Simulation summary

freestanding (101)-oriented ZrO₂ thin film 8 cation layers thick, cut from the ferroelectric orthorhombic Pca2_1 phase, polar axis c, with 3 NH3 taken up on each face per 37 Å² cell by r²SCAN+rVV10 (remark: the same calculation in HSE06 missed its lab check; it may have no barrier to the lower form; sensitive to the arrangement of H; only metastable; the k-mesh can miss a band edge) → ionisation energy (from the bulk band edge, polarization's negative face) 5.39 eV
a free-standing (011) film of 8 cation layers cut from polar orthorhombic (Pca21) HfO2, polar axis c, 1×2 cell, with 1 × (OH⁻ added on the positive face and H⁺ added on the negative face) per 74 Å² cell by one-shot HSE06 on r²SCAN+rVV10 orbitals and geometries (remark: not checked against measurements; sensitive to the arrangement of H; the k-mesh can miss a band edge) → ionisation energy (polarization's positive face) 6.95 eV, ionisation energy (polarization's negative face) 7.33 eV, electron affinity (polarization's positive face) 1.79 eV, electron affinity (polarization's negative face) 2.18 eV, calculated band gap (counting any surface states) 5.16 eV
free-standing fluorite (Fm-3m) CeO₂(111) slab with 6 cation layers, 1×2 cell, bare, doped with 1 Zr for Ce per 102 Å² cell, dopants in the second cation layer by r²SCAN+rVV10 (remark: not checked against measurements; the k-mesh can miss a band edge) → ionisation energy (face near the dopants) 6.58 eV, ionisation energy (far face) 6.58 eV, electron affinity (face near the dopants) 4.48 eV, electron affinity (far face) 4.48 eV, calculated band gap (counting any surface states) 2.10 eV
a free-standing (-111) film of 3 cation layers cut from monoclinic (P21/c) Hf0.5Zr0.5O2, Hf and Zr in alternate planes, with 4 × (O replaced by 2 F) on each face per 44 Å² cell by r²SCAN+rVV10 (remark: not checked against measurements; the k-mesh can miss a band edge) → ionisation energy (face with the higher vacuum level) 9.84 eV, ionisation energy (face with the lower vacuum level) 9.80 eV, electron affinity (face with the higher vacuum level) 4.86 eV, electron affinity (face with the lower vacuum level) 4.81 eV
6-cation-layer rutile (P42/mnm) GeO₂(101) slab in vacuum, 2×1 cell, with 6 H2O taken up on each face per 46 Å² cell by one-shot HSE06 on r²SCAN+rVV10 orbitals and geometries (remark: this method missed its lab check; some molecules are loosely bound and turn easily; sensitive to the arrangement of H; the k-mesh can miss a band edge) → ionisation energy (from the bulk band edge, mean of both faces) 7.17 eV